First-principles data

Formula  Space group  System  Method  Remark  Result
monoclinic HfO$_{2}$  -  In-Sn pair (InHf–SnHf), charge 0, spin 1/2, about C1 symmetry, nucleus: O with 3 Hf at 2.04 to 2.19 Å, 2.68 Å from the atom with the most spin  HSE06  a lower, rearranged state exists; the sign means little, as η is near 1  eQV_zz/h at the ¹⁷O nucleus -1.56 MHz; asymmetry parameter of the electric-field-gradient (EFG) tensor 0.96
HfZrO$_{4}$  Pc  W-vacancy pair (WHf–VO), polar orthorhombic phase, Hf and Zr in alternate (001) planes, charge +3, spin 1/2, on the O site with 2 Hf and 2 Zr at a mean 2.19 Å, about C1 symmetry, nucleus: O with 1 W at 1.81 Å, 1 Hf at 2.38 Å and 1 Zr at 2.40 Å, 1.81 Å from the atom with the most spin  r2SCAN on HSE06 geometries  the sign means little, as η is near 1  eQV_zz/h at the ¹⁷O nucleus -1.05 MHz
theta-Al$_{2}$O$_{3}$  -  F-F pair (FO–FO), charge +1, spin 1/2, on the O site with 3 Al at a mean 1.83 Å and the O site with 3 Al at a mean 1.79 Å, about C1 symmetry, nucleus: O with 4 Al at 1.79 to 2.00 Å, 3.27 Å from the atom with the most spin  r2SCAN on HSE06 geometries  this charge is never the stable one  eQV_zz/h at the ¹⁷O nucleus -0.97 MHz; Voronoi atomic spin population ρ 0.042 electrons
m-ZrO$_{2}$  -  Ni incorporated on the Zr sublattice (NiZr), charge +1, spin 1/2, about C1 symmetry, nucleus: O with 1 Ni at 1.93 Å and 2 Zr at 2.42 to 2.47 Å, with the most spin  r2SCAN on HSE06 geometries  a lower, rearranged state exists  eQV_zz/h at the ¹⁷O nucleus -11.8 MHz; Voronoi atomic spin population ρ 0.852 electrons
HfSiO4  I41/amd  Y on Hf's site, charge 0, spin 1/2, about C1 symmetry, nucleus: O with 1 Si at 1.66 Å and 2 Hf at 2.20 to 2.28 Å, 2.31 Å from the atom with the most spin  r2SCAN on HSE06 geometries  the defect's images may have set the spin's place  eQV_zz/h at the ¹⁷O nucleus 3.81 MHz; Voronoi atomic spin population ρ 0.316 electrons